formula, symmetry, theory, me* [m_e]
MgInBr3, Pnma, GGA-PBEsol, 0.50